Computed values

Crystal & Space group & Theory & Remark & Highest optical phonon frequency at Γ [cm-1] \\
\hline
Ba2FeInO5 & #36 & r²SCAN+U & without LO-TO splitting & 674 \\